Compound & Symmetry & Theory & Result \\
\hline
CsNaGa2I8 & R-3 & r2SCAN+rVV10 & average QTAIM atomic volume of Cs 41.9 Å3; average QTAIM atomic volume of Na 10.3 Å3; average QTAIM atomic volume of Ga 15.3 Å3; average QTAIM atomic volume of I 50.7 Å3 \\
ScRh4ZnAl2 & P4/mmm & DFT (r2SCAN) & number of electrons in occupied 3d states per Sc atom 1.8; EF-referenced center of mass of the occupied Sc 3d partial DOS -2.97 eV; number of electrons in occupied 4d states per Rh atom 8.5; EF-referenced center of mass of the occupied Rh 4d partial DOS -2.71 eV; number of electrons in occupied 3d states per Zn atom 10; EF-referenced center of mass of the occupied Zn 3d partial DOS -7.14 eV \\
PaUS4 & I41/amd & DFT (r2SCAN) & average volume per atom 23.2 Å^3/atom \\
Mn2FeCoP2 & Pmc21 & DFT (r2SCAN) & Mn 3d partial density of states at the Fermi level per eV per Mn atom 0.48; Fe 3d partial density of states at the Fermi level per eV per Fe atom 0.63; Co 3d partial density of states at the Fermi level per eV per Co atom 0.51; P 3p partial density of states at the Fermi level per eV per P atom 0.16 \\
Ag2TeSe2S & Cc & r2SCAN+rVV10 shifted to the HSE06 gap & n∞ 3.50; clamped-ion dielectric permittivity ε(∞) 12.3; index of refraction at 589 nm 4.41; long-wavelength Δn 0.261; birefringence at a wavelength of 589 nm 0.993; photon energy at which the direct absorption coefficient reaches 1 μm⁻¹ 1.63 eV \\
Na2Sr3ZrO6 & C2/m & DFT (r2SCAN) & E_form -2.82 eV per atom \\
Fe2RuIr6 & P-1 & DFT (r2SCAN) & Fe–Ir nearest-neighbor distance 2.64 angstrom; closest Ir–Ir contact distance 2.65 angstrom; Fe–Ru nearest-neighbor distance 2.67 angstrom \\
Rb2AuO2 & I4/mmm & hybrid DFT (HSE06) & calculated Eg 1.59 eV \\
Li2PdO2 & Immm & DFT (r2SCAN) & electron effective mass along [100] 0.59 mₑ; me* along c 0.87 mₑ; electron effective mass along [010] 4.9 mₑ \\
CuV2Te4 & Fd-3m & r2SCAN+rVV10 & net magnetic moment μ 0.52 μB per atom \\
BiSbCl & C2/m & hybrid DFT (HSE06) & calculated Eg 0.80 eV \\
Mg3Rh3In2 & Pmmm & DFT (r2SCAN) & Drude plasma frequency 4.46 eV; root mean square (RMS) electron velocity on the Fermi surface 6.45 ×10⁵ m/s; figure of merit ρ0λ 17.0 ×10⁻¹⁶ Ω m²; smallest intraband plasma frequency 3.67 eV; maximum plasma frequency 4.87 eV; ρ0λ along the best axis 14.4 ×10⁻¹⁶ Ω m² \\
Sr3MgSn3 & C2/m & DFT (r2SCAN) & calculated band gap in the presence of spin-orbit coupling 0.00 eV \\
thortveitite-type manganous pyrophosphate & - & r2SCAN+U & bulk/shear modulus ratio 2.38; compressional wave velocity 7.26 km s⁻¹; S-wave velocity VS 3.77 km s⁻¹; average acoustic velocity 4.22 km s⁻¹; θD 556 K; κph,min 1.6 W m⁻¹ K⁻¹ \\
Ag5ZnSn & P4/mmm & DFT (r2SCAN) & reflectance at 450 nm 48 %; reflectance at 550 nm 80 %; reflectance at 633 nm 84 %; reflectance at 650 nm 85 % \\
UAu2Si2 & P4/nmm & DFT (r2SCAN) & E_form -0.35 eV per atom \\